At the PET-MAD, on structures that it relaxed and DFT didn't level, a (1 0 0)-oriented cubic Ho4PdGa12 surface [Im-3m, cubic] (remark: on the Ga side of (100), next to Ga and Ho) shows a dissociative adsorption barrier of gas-phase N2 (MLIP, on MLIP-relaxed structures) of 0.83 eV, a dissociation barrier of adsorbed N2 (MLIP, on MLIP-relaxed structures) of 1.28 eV, an E_TS for N2 dissociation (relaxed and evaluated with an ML potential) of 0.833 eV and a dissociative adsorption energy of N2 with fragments on neighboring sites, relaxed and evaluated with a machine-learned potential of -1.98 eV.